{"compound": "Bi4O5S", "space_group": "Pcc2, #27", "method": "r2SCAN+rVV10", "ρ [g/cm³]": 9.03, "energy above the convex hull of competing phases [meV atom⁻¹]": 19, "cohesion energy [eV per atom]": 3.96}
{"compound": "SiB2CS2", "space_group": "R3m, #160", "method": "r2SCAN+rVV10", "ρ [g/cm³]": 2.75, "cohesion energy [eV per atom]": 5.63}